Computed values

1. tetragonal ZrO2 (P42/nmc) doped with carbon on 1.56% of the anion sites, charge-balanced by oxygen vacancies on 1.56% of the O sites, stress-free, Zr32CO62 cell: r2SCAN+rVV10 mean Born effective charge of Zr 5.42 e, mean Born effective charge of O -2.74 e, mean Born effective charge of C -3.54 e